We ran DFT (r2SCAN) on the (112̄0) surface plane of trigonal BaMgAu₂Al₂ [P3̄m1, no. 164] (thickness t = 9.0 Å) and found that its mean NN distance is 2.763 Å, its slab thickness between the outermost nuclei is 7.056 Å and its closest atom–atom distance is 2.489 Å.
We ran DFT (r2SCAN) on the (001) surface plane of orthorhombic Pt₂Cu [Cmcm, no. 63] (thickness t = 5.8 Å) and found that its mean NN distance is 2.648 Å, its slab thickness between the outermost nuclei is 3.767 Å and its closest atom–atom distance is 2.635 Å.
When the (100) surface of FrCdP [P4/nmm] (9.0 Å film) is calculated with hybrid DFT (HSE06), the mean NN distance is 2.937 Å, the slab thickness between the outermost nuclei is 7.416 Å and the closest atom–atom distance is 2.528 Å.
We ran r2SCAN+D3(BJ) on a sheet of Ni5AsTe2 [I4/mmm] (1 layer) and found that its mean NN distance is 2.465 Å, its thickness t measured between outermost atomic centres is 6.579 Å and its cell length a is 3.692 Å.
We ran DFT (r2SCAN) on the (110) surface of MoPt2SiGe2 [Pmc21] (9.9 Å film) and found that its mean NN distance is 2.448 Å, its slab thickness between the outermost nuclei is 9.490 Å and its closest atom–atom distance is 2.382 Å.
When the (100) surface plane of tetragonal La₂AgGa₂ [P4/mbm, no. 127] (thickness t = 10.6 Å) is calculated with DFT (r2SCAN), the mean NN distance is 2.918 Å, the slab thickness between the outermost nuclei is 9.540 Å and the closest atom–atom distance is 2.704 Å.
We ran DFT-PBEsol on the (112̄0) surface plane of trigonal Cs₃RbK₂Sb₂ [P3m1, no. 156] (thickness t = 6.1 Å) and found that its mean NN distance is 3.576 Å, its slab thickness between the outermost nuclei is 3.769 Å and its closest atom–atom distance is 3.346 Å.
When the (100) surface of CaMgSb [I4/mmm] (8.8 Å film) is calculated with DFT (r2SCAN), the mean NN distance is 3.032 Å, the slab thickness between the outermost nuclei is 6.891 Å and the closest atom–atom distance is 2.924 Å.
We ran DFT (r2SCAN) on the (001) surface plane of monoclinic ZrTa₅Ru₆ [P2/m, no. 10] (thickness t = 20.4 Å) and found that its mean NN distance is 2.678 Å, its slab thickness between the outermost nuclei is 18.31 Å and its closest atom–atom distance is 2.568 Å.
We ran hybrid DFT (HSE06) on the (110) surface plane of monoclinic Ni₂PtF₈ [C2/m, no. 12] (thickness t = 10.8 Å) (remark: not the ground state) and found that its mean NN distance is 1.922 Å, its slab thickness between the outermost nuclei is 10.30 Å and its closest atom–atom distance is 1.873 Å.
We ran DFT-PBEsol on the (101̄0) surface plane of hexagonal MnAl₅ [P6₃22, no. 182] (thickness t = 4.1 Å) and found that its mean NN distance is 2.540 Å, its slab thickness between the outermost nuclei is 3.240 Å and its closest atom–atom distance is 2.517 Å.
We ran DFT-PBEsol on a (110)-oriented slab of AuSn (about 15 Å thick, with nickel in place of the outermost gold) and found that its mean NN distance is 2.752 Å, its thickness t measured between outermost atomic centres is 12.28 Å and its minimum distance d_min from a substitution site to any atom in the rest of the slab is 2.517 Å.
We ran DFT (r2SCAN) on the (101) surface plane of tetragonal Pt₃Ag₂ [I4/mmm, no. 139] (thickness t = 8.3 Å) and found that its mean NN distance is 2.707 Å, its slab thickness between the outermost nuclei is 7.265 Å and its closest atom–atom distance is 2.615 Å.
We ran DFT-PBEsol on a (100) film of SrTiN2 (about 10 Å thick, with Hf for the outermost Ti) and found that its mean NN distance is 2.074 Å, its thickness t measured between outermost atomic centres is 8.014 Å and its minimum distance d_min from a substitution site to any atom in the rest of the slab is 1.946 Å.
When the (100) surface plane of tetragonal Ti₃CN₂ [P4/nmm, no. 129] (thickness t = 9.0 Å) is calculated with DFT (r2SCAN), the mean NN distance is 2.049 Å, the slab thickness between the outermost nuclei is 7.630 Å and the closest atom–atom distance is 1.992 Å.
We ran hybrid DFT (HSE06) on the (10-10) surface of In5AlAs6 [P31m] (19.1 Å film) and found that its mean NN distance is 2.561 Å, its slab thickness between the outermost nuclei is 17.63 Å and its closest atom–atom distance is 2.461 Å.